Calculated properties

crystal; space group; functional; remark; formation energy referenced to the R-3c phases of In2O3 and Al2O3 [meV atom⁻¹]
AlInO3; R3c; DFT-PBE; doubtful: it includes the strain energy of another functional's geometry; 50.61